DFT results

| Formula | Space group | System | Method | Remark | Result |
|---|---|---|---|---|---|
| tetragonal Ga₂LaO₆Sc | #123 | - | DFT-PBE | doubtful | hole mass (harmonic mean over directions) 1.457 m_e |
| monoclinic Al₄O₈Si | #12 | 1.5 GPa | vdW-DF-C09 | doubtful | hole mass (harmonic mean over directions) 5.115 m_e |
| YInN2 | P-3m1 | - | DFT-PBEsol | - | volume 13 Å³ per atom |
| AsBrZr | - | free-standing 2D crystal, in-plane uniaxial ε = +2.4%, ⊥ shortest lattice translation | DFT (LDA) | - | theoretical smallest direct gap 1.605 eV |
| cubic Ni₄Si₃SnV₄ | #215 | -2.4% [111] uniaxial strain | DFT (LDA) | doubtful | density of states within about 0.4 eV of the Fermi level 0.959 states/eV per atom; spin polarisation near the Fermi level 67.54 % |
| GeSb | Fm-3m | +2% biaxial strain in the (001) plane | DFT (r2SCAN) | - | mean Fermi velocity 14.35 10⁵ m/s; energy relative to the unstrained cell 10.41 meV/atom; mean in-plane stress, positive in tension 3.165 GPa |
| trigonal InN₃Sc₂ | #164 | - | DFT (LDA) | - | shear modulus (Hill average) 133.5 GPa; Young's modulus (Hill average) 331.8 GPa; elastic constant C11 425.2 GPa; elastic constant C12 121.0 GPa; elastic constant C13 110.9 GPa |
| SrPbTiSnO6 | R3m | +0.75% uniaxial strain along [0001] | DFT-PBE | - | volume 13 Å³ per atom |
| rhombohedral CdS₃SeZn₃ | #160 | - | WC | - | theoretical smallest direct gap 1.360 eV |
| cubic Cl₆CuK₂La | #225 | - | PET-OMAD-S (machine-learned potential) | - | volume 28 Å³ per atom |
| monoclinic Ge₂O₆Sn | #5 | - | DFT-PBE | doubtful | hole mass (harmonic mean over directions) 5.123 m_e |
| K2NiF4-type Ca2GeO4 | I4/mmm | - | LAK | doubtful: it includes the strain energy of another functional's geometry | formation energy -2.7 eV per atom |